At the DFT-PBEsol level, ordered In0.5Al0.5N (space group #156) (uniaxially strained by +1.5% along [0001]) shows a ΔE vs. the undeformed cell of 2.243 meV atom⁻¹ and a uniaxial stress (tension positive) of 3.935 GPa.
According to DFT-r2SCAN, RbK2H2F (space group #139) ((001) biaxial strain, ε = +0.75%) has a calculated lowest direct bandgap of 4.270 eV.
According to PBEsol+D3, La3Au3Bi2SbH3 (space group #146) has a cell volume per atom of 20.6 Å³/atom.
According to DFT (LDA), In4BiSb3 (space group #107) (remark: doubtful: it relaxed to a cell whose proportions differ from the given one's by over 8%) has a cell volume per atom of 27.8 Å³/atom.
According to DFT-r2SCAN, Pd3TeSe5 (space group #156) has a DOS near E_F (about ±0.2 eV) of 0.424 states/eV per atom.
According to SevenNet-0 (machine-learned potential), InAl3P2Sb2 (space group #8) ((001) biaxial strain, ε = -2%) has a cell volume per atom of 25.9 Å³/atom.
At the DFT-r2SCAN level, YTaN2O (space group #26) (cell parameters taken from LaTaN2O) shows a mean nearest-neighbour (NN) spacing of 2.050 Å and a mean distance between the yttrium site and the 6 closest atoms of 2.503 Å.
At the DFT-PBEsol level, Na3SbSe4 (space group I-42m) shows an E_f of -0.63 eV/atom.
According to DSH+SOC, Pb3MgSe2Te2 (space group #160) ((10-10) biaxial strain, ε = +2%) has a calculated band gap of 0.35 eV.
According to DFT (LDA), IrCu2Ga (space group #123) (remark: doubtful: differences from other cells or methods may come from unequal k-meshes, smearings or other settings; without LO-TO splitting) has a top zone-centre optical mode of 252 cm-1.
At the DFT-r2SCAN level, IrSnTe4 (space group #12) shows a lowest optical-branch frequency at the BZ center (negative for an imaginary mode) of 59.74 cm-1.
At the DFT-PBEsol level, Sr2AuAs (space group #166) (remark: without LO-TO splitting) shows a top zone-centre optical mode of 150 cm-1.
According to DFT-HSE06, Zr4CuPd3Al4 (space group P2/m) has a cell volume per atom of 16.9 Å³/atom.
At the r2SCAN+D3(BJ) level, Sb4Se4TeS (space group #10) shows a cell volume per atom of 27.5 Å³/atom.
At the DFT-PBEsol level, Cu2InScO4 (space group #12) (cell parameters taken from Cu2InAlO4) shows a calculated lowest direct bandgap of 1.576 eV.
According to SCAN+rVV10, Pb5Ge2S5Se2 (space group R3m) (remark: doubtful: it includes the strain energy of another functional's geometry) has an E_f of -0.48 eV/atom.
According to DFT-HSE06, Gd3YO (space group Pm-3m) (at 0.5 GPa) has a cell volume per atom of 25.9 Å³/atom.
According to DFT-PBEsol, CaRu2BGe2 (space group #123) (remark: without LO-TO splitting) has a top zone-centre optical mode of 577 cm-1.
At the LAK level, SrRu2Ge2 (space group #139) shows a DOS near E_F (about ±0.2 eV) of 0.375 states/eV per atom.
At the DFT-PBEsol level, K3PSe3S (space group Cm) shows an E_f of -0.86 eV/atom.
According to r2SCANh, KLiAgVTe4 (space group #82) has a calculated lowest direct bandgap of 0.561 eV.
At the DFT (LDA) level, AuGaO2 (space group #194) shows a cell volume per atom of 11.7 Å³/atom.
At the PET-OMAD-S (machine-learned potential) level, NaAg3SnSe4 (space group #215) shows a cell volume per atom of 28.7 Å³/atom.
At the DFT-PBEsol level, TiCd2 (space group P6/mmm) shows a lowest optical-branch frequency at the BZ center (negative for an imaginary mode) of 42.93 cm-1.
At the DFT-r2SCAN level, Cu3Ni (space group P63/mmc) (on the lattice of Cu3Al) shows an electrical resistivity at 300 K of 4.8 μΩ cm. Experiment gives unstrained Cu0.75Ni0.25 (alloy, Fm-3m) a resistivity of 30.6 μΩ cm (polycrystal, 293 K, annealed, nominal composition).
At the DFT-PBEsol level, D019 WCo3 ((0001) biaxial strain, ε = -2%) shows a DOS near E_F (about ±0.2 eV) of 0.816 states/eV per atom, a spin polarisation near the Fermi level of 0.24 %, a max. atomic spin moment m_s of 0.265 μ_B, a ΔE vs. the undeformed cell of 19.23 meV atom⁻¹ and an average in-plane stress (tensile positive) of -14.27 GPa.
At the DFT-r2SCAN level, Sc2Pt2Zn (space group #12) shows a DOS near E_F (about ±0.4 eV) of 0.589 states/eV per atom and an ω_max(Γ) of the simulation cell of 269.3 cm-1.
At the DFT-PBEsol level, ScNiCuAl (space group #216) shows a bulk modulus B of 131 GPa.
According to PET-OMat-S (machine-learned potential), Al4BAs3Sb2 (space group #160) has a bulk modulus B of 60 GPa.
According to DFT-r2SCAN, NbRh2Al (space group #123) has a cell volume per atom of 14.4 Å³/atom.
According to DFT-PBEsol, Lu2SiO5 (space group #141) has a lowest optical-branch frequency at the BZ center (negative for an imaginary mode) of 43.84 cm-1, an isotropic average of the lattice thermal conductivity tensor at 300 K of 6.079 W m⁻¹ K⁻¹, a basal-plane (⊥ c) lattice thermal conductivity at T = 300 K of 7.025 W m⁻¹ K⁻¹ and an isotropic average of the lattice thermal conductivity tensor at 300 K in the absence of isotopic disorder of 6.085 W m⁻¹ K⁻¹. As measured, Lu2SiO5 (monoclinic C, C2/c) has a thermal conductivity of 5.3 W/(m K) (single crystal). As measured, Lu2SiO5 (monoclinic, C2/c) has a thermal conductivity of 4.9 W/(m K) (single crystal, 303 K, undoped).
According to DFT-PBEsol, Y2NO (space group #166) has a θ_D from the mean sound velocity of 584.9 K.